Calculated properties

Task: estimate the CAM-B3LYP result for tetragonal CuAlTiSe₄ in No. 82.
Answer: calculated energy band gap 4.74 eV

Q: What does MACE-MPA-0 (machine-learned potential) give for MgFeRh4Al2 in P4/mmm?
A: The min. optical phonon freq. at Γ (imag. as negative) is 127.1 cm⁻¹.